Computed values

Compound  Symmetry  Case  Method  Remark  Result
monoclinic ordered Hf₀.₅Zr₀.₅O₂  Pc  hydrogen interstitial, net magnetization 0 μB (q = +1), 1 μB (q = 0)  DD-r2SCAN  one charge is never the lowest (negative U); the host also self-traps holes; such values missed their lab check  vertical transition energy for radiative hole capture, initial charge state 0 4.37 eV
alpha-Al₂O₃  R3̄c  chromium incorporated on the aluminum sublattice, net magnetization 1 μB (q = +2), 2 μB (q = +1)  r²SCAN  such energies were too low in their lab check  vertical PL energy, conduction band electron captured by the defect at q = +2 6.11 eV; vertical photoionization energy for hole emission from charge state +2 1.04 eV